Calculated properties

PBEsol run on eta-AuSn4(010) surface (Ccce), 17.6 Å thick finished: electron work function = 4.1 eV
PBEsol run on fcc iridium(311) surface (Fm-3m), 3.5 Å thick finished: electron work function = 5.3 eV; vs observed: Ir (fcc, Fm-3m): work function = 5.27 eV
BEEF-vdW run on monoclinic Sr8RhAu2(110) surface (C2/m), 7.6 Å thick finished: electron work function = 2.8 eV
HISS run on orthorhombic Ba2SnBi2(001) surface (Immm), 5.1 Å thick finished: electron work function = 1.9 eV
HSE12s run on orthorhombic SrNi2Si(100) surface (Pmmn), 6.0 Å thick finished: electron work function = 3.2 eV
r²SCAN+SOC run on hexagonal Ta3AsP2(11-20) surface (P-6m2), 6.6 Å thick (remark: doubtful) finished: electron work function = 4.5 eV
WC run on Sr2Pd2Bi3 (C2/m), (100) surface, 15.9 Å film finished: electron work function = 2.8 eV
HSE06 run on La2In (Pnma), (010) surface, 5.5 Å film finished: electron work function = 2.9 eV
r²SCAN run on tetragonal UCuSb2(101) surface (P4/nmm), 7.8 Å thick finished: electron work function = 4.3 eV
r²SCAN run on Y5P4S, (100) film, about 9 Å thick ({310} on the underlying cubic axes) finished: electron work function = 3.4 eV
r²SCAN run on Fe3AlGe, (10-11) film, about 8 Å thick (on the ordered crystal's own axes), with Zn for the outermost Al (remark: doubtful) finished: electron work function = 4.3 eV
WC run on rhombohedral Ca4Pd2Au(0001) surface (R-3m), 8.1 Å thick finished: electron work function = 2.6 eV